First-principles data

| Formula | Symmetry | Case | Method | Remark | Result |
|---|---|---|---|---|---|
| a-InZnO (In:Zn = 1:1) | - | Zn atom (neighbours O at 1.92, 1.95 and 2.06 Å; H at 1.73 Å; nearest metal Zn at 2.83 Å; 1.73 Å from the defect) at an O vacancy holding one H (charge +1; as H on metal; the missing O was bonded to 3 In and 1 Zn; nearest metals Zn at 2.0 Å, In at 2.2 Å, In at 2.2 Å, In at 2.7 Å and Zn at 3.3 Å) | r²SCAN ΔSCF | not checked against measurements; a learned potential made the glass; without the cell's charged background, about 0.2 eV higher per unit of positive charge | E_B(Zn 2p) − ⟨E_B(Zn 2p, defect-free film)⟩ 0.31 eV |
| magnesium interstitial in amorphous Ta4N5 | - | geometry-optimized from the largest cavities, site average | RPBE on r²SCAN geometries | the same calculation in r2SCAN missed its lab check; a learned potential made the glass; the glass settled further at some sites; other atoms move most in some hops; single hops understate the barrier to diffusion | migration barrier of the lowest-energy single hop, relative to its starting site 1.09 eV; E_sol at the saddle point of the easiest hop, referenced to bulk Mg 1.10 eV |
| gamma-indium monoselenide | R3m, rhombohedral | C on the Se site, substitutional site 3a, coordination number 3 with In ligands, mean bond length at the site 2.65 Å | r²SCAN+rVV10 | - | unpaired-spin count for q = 0 0.0; unpaired-spin count for q = -1 1; m_loc(C), q = -1, PAW-sphere projection 0.40 Bohr magnetons |
| interstitial H at the coincidence interface of C54 TiSi2(001) with bcc Ta(110) | - | most stable interstitial site, one solute atom per 1.18 nm², matched at 6:15 surface cells, rotated by 10.7°, Ta strained by 1.6% and 0.2%, with a the shortest axis and c the longest | DFT-r2SCAN | not checked against measurements; an idealized interface, with no sites tried inside the Ta | E_seg relative to a bulk TiSi2 interstitial site (negative = bound) -0.99 eV |
| As-substituted 3C-SiC (F-43m, 1.56% of the C sublattice, dopant concentration 7.6×10²⁰ cm⁻³) | - | host at its undoped r2SCAN lattice constants, with an ordered array of neutral impurities | DFT-r2SCAN | not checked against measurements | SOC-induced change in E_F − E_CBM (undoped host, rigid-band approximation, same electron concentration) 0.000 eV |
| amorphous InGaZnO4 | - | O atom (bonded to 1 In, 1 Ga and 1 Zn; to 1 In, 1 Ga and 2 Zn without the defect; 1.74 Å from the defect) at an O vacancy (charge +2; the missing O was bonded to 2 Ga and 1 Zn; nearest metals Zn at 1.8 Å, Ga at 2.2 Å, Ga at 2.3 Å, Zn at 2.9 Å and Zn at 3.4 Å) | HSE06 on r²SCAN geometries | such values missed their lab check; a learned potential made the glass | ¹⁷O C_Q 4.82 MHz |
| Zr + Tl system (two neutral atoms in free space) | - | lowest potential curve found, separated-atom asymptote set to zero | scalar-relativistic Hartree-Fock | not checked against measurements | V(r = 0.8 Å) 730.5 eV; V(r = 0.9 Å) 448.2 eV; V(r = 1 Å) 283.1 eV |
| a-InGaO (In:Ga = 1:1) | - | Ga atom (neighbours O at 1.89, 1.92, 1.96, 2.03 and 2.06 Å; nearest metal In at 3.09 Å; 2.54 Å from the defect) at interstitial H (charge +1; as a hydroxyl; nearest metals Ga at 2.5 Å, Ga at 2.7 Å, In at 2.7 Å, In at 2.7 Å and Ga at 2.8 Å) | LAK on r²SCAN geometries | such values missed their lab check; a learned potential made the glass | ⁷¹Ga C_Q -8.6 MHz; electric field gradient asymmetry parameter 0.52 |
| amorphous Si3N4 with surface densities of 4.3 NH2 and 4.3 NH per nm² | - | reaction N-H* + Hf(NMe2)4 → N-Hf(NMe2)3* + HNMe2 (Hf(NMe2)4 = tetrakis(dimethylamido)hafnium), 1.16 nm² surface unit cell | ωB97M-V//r²SCAN+rVV10 | r2SCAN+rVV10 missed its lab check on barriers; crowded by its periodic images; its edge-sharing tetrahedra may be unusually reactive; one patch of a glass that a learned potential made; the adsorbed molecule has a nearly broken bond; the slab has a lower form | activation energy E_a referenced to the adsorbed state 0.47 eV |
| diamond cubic Si | Fd-3m | In on Si's site next to Sn on Si's site, charge 0, spin 1/2, about C3v symmetry, nucleus: Si with 3 Si at 2.33 to 2.35 Å and 1 In at 2.51 Å, 4.14 Å from the atom with the most spin, mean of 3 alike | DD-PBE0 on HSE06 geometries | - | Voronoi atomic spin population ρ 0.028 electrons |
| individual Rh atom on the (100) surface of Ta | - | - | r²SCAN+rVV10 | this method missed its lab check on barriers | adatom–surface atom exchange barrier, E_ex 2.209 eV |
| In-Ga-Zn oxide (amorphous, 1:2:1 metal atomic ratio) | - | Zn atom (bonded to 4 O; 3.53 Å from the defect) at an O vacancy holding one H (charge +1; as H on metal; the missing O was bonded to 1 In, 1 Ga and 1 Zn; nearest metals Ga at 1.7 Å, Zn at 1.9 Å, In at 2.9 Å, Zn at 3.5 Å and Ga at 3.5 Å) | LAK on r²SCAN geometries | such values missed their lab check; a learned potential made the glass; includes a lasting rearrangement of the glass | nuclear quadrupole coupling constant C_Q of ⁶⁷Zn 20.2 MHz |
| NH3 adsorbed on bare NiSi(010), in the setting Pnma, whose b is the shortest axis | - | coverage 0.89 per nm², intact | RPBE | not checked against measurements; the thin slab distorts; the surface is metastable, as it has a lower form | E_slab+ads − E_slab − E_ads,free -0.70 eV |
| the reaction CoCp2(g) + 13/4 Al(C2H5)3(g) → CoAl(s) + 9/4 Al(C2H5)2Cp(g) + 11/8 C2H4(g) + 13/4 C2H6(g) | - | - | rev-vdW-DF2 | this method missed its lab check, putting depositions too far uphill | ΔE_el for the reaction -2.95 eV; reaction Gibbs energy at 200 °C with all gaseous species at partial pressures of 1 bar -4.23 eV; reaction Gibbs energy at 300 °C with all gaseous species at partial pressures of 1 bar -4.49 eV; reaction Gibbs energy at 400 °C with all gaseous species at partial pressures of 1 bar -4.75 eV |
| amorphous HfO2 with 6.7 OH per nm² | - | reaction Hf(NMe2)4 → HfC8H24N4(H)* (in which the surface's O-H bond parts, with what it took from the surface in brackets; Hf(NMe2)4 = tetrakis(dimethylamido)hafnium), 1.19 nm² cell | r²SCAN+rVV10 | not checked against measurements; one patch of a glass that a learned potential made | final-state energy with products adsorbed, relative to reactants at infinite separation -3.04 eV |
| substrate-free Hf0.5Zr0.5O2 film 5 cation layers thick, cut parallel to the (211) plane of the antipolar Pbca crystal | - | indexing cell: 10.0 × 5.2 × 5.1 Å, cation order: alternating Hf/Zr planes, H2O coverage: 4 per 90 Å² cell on each face | r²SCAN+rVV10 | this method missed its lab check | surface energy per unit area (mean of both faces, relative to the crystal and free H2O at 0 K) 0.48 J m-2; ΔE_ads per H2O vs. the bare slab (exothermic if negative) -1.517 eV |
| gas-phase dissociative ionization e⁻ + HfMe(NMe2) → Hf(NMe2) + CH3⁺ + 2 e⁻ | - | - | ωB97M-V//ωB97X-D3(BJ) | not checked against measurements; the spin-orbit correction may lower a closed shell slightly too much | reaction threshold energy from thermochemistry at 0 K 12.76 eV |
| gas-phase reaction Al(CH3CH(CH2)CH3)Cl2 → AlHCl2 + CH3C(CH2)CH3 | - | - | ωB97M-V//PBE0-D3(BJ) | this method missed its lab check on main-group barriers | ΔH‡(298 K), single step 118.5 kJ mol⁻¹ |
| gas-phase electron-impact dissociative ionization e + PO2Br → POBr⁺ + O + 2e | - | - | B2GP-PLYP-D3(BJ)//ωB97X-D3(BJ) | not checked against measurements | reaction threshold energy from thermochemistry at 0 K 15.44 eV |
| c-[C(CHC)CHCHCHCH]* → CHCHCHCHCCHC* on Ni(111) | - | - | r²SCAN+rVV10//rev-vdW-DF2 | the same calculation in rev-vdW-DF2 missed its lab check | reaction barrier measured from the adsorbed reactant 0.95 eV |
| substitutional N on the O site in amorphous In-Ga-O (In:Ga = 2:1) | - | charge +1, as N bonded to an O, with O bonded to Ga at 1.94 Å, In at 2.18 Å, and N bonded to In at 2.12 Å, In at 2.18 Å, In at 2.19 Å | DFT-r2SCAN | a learned potential made the glass | R_O-N 1.498 angstrom; wavenumber of the highest harmonic normal mode of the defect in a frozen host 843 cm^-1; net charge on that O (Bader partitioning) -0.92 e; net charge on that N (Bader partitioning) -0.88 e |
| Ru(C2H5)Cp(CO)2 adsorbed on Ru(10-15) | - | - | RPBE//rev-vdW-DF2 | the same calculation in rev-vdW-DF2 missed its lab check on binding energies | adsorption free energy in the harmonic approximation at 200 °C and 10 Pa 0.74 eV; adsorption free energy in the harmonic approximation at 300 °C and 10 Pa 1.06 eV; adsorption free energy in the harmonic approximation at 400 °C and 10 Pa 1.38 eV |
| the reaction Al(C2H5)(acac)* → Al(acac)* + C2H5* on Al/Sc-terminated Al3Sc(111) | - | acac: acetylacetonate | optB88-vdW//rev-vdW-DF2 | the same calculation in rev-vdW-DF2 missed its lab check | reaction barrier measured from the adsorbed reactant 1.06 eV |
| NH3 on the clean W-terminated WC(0001) surface | - | molecularly adsorbed at 1.14 per nm² | RPBE | - | shortest bond length between an N atom of the adsorbate and an W atom of the surface 2.33 angstrom |